Simulation summary

With DFT-LDA, we obtain for Zn$_{2}$HgCa$_{3}$Te$_{6}$ (P3m1, No. 156) an average electron effective mass of 0.10 mₑ.

With DFT (PBEsol), we obtain for ScNaTe$_{2}$ (R$\bar{3}$m, No. 166) a lowest q = 0 optical phonon frequency ν$_{opt}$ (minus sign if imaginary) of 92.59 cm⁻¹.

Calculations on ZrCoBi (F-43m) (+2% uniaxial strain along [110]) with AM05 yield a calculated energy band gap of 0.98 eV.

With r2SCAN meta-GGA, we obtain for PbIn4P4Se (R3m) an atomic volume of 28.0 Å³ per atom.